Q: What does PBE+D3(BJ) give for hexagonal ReTiS2Se2 in P-6m2, hexagonal?
A: The DOS within ~0.2 eV of EF is 0.684 states/eV per atom, the spin polarization near the Fermi level is 50.98 % and the largest single-site spin moment (m_max) is 0.351 μ_B.

Task: estimate the DFT-PBEsol result for Hf2N2O in I4/mmm.
Answer: cell volume per atom 17 Å³ per atom